Benchmark for Nb6Sn5 (Immm)

Density: experiment: 8.6 g/cm³ | calculated: r2SCAN 8.64 g/cm³
Band gap: experiment: 0 eV (a metal, no gap) | calculated: r2SCAN 0.00 eV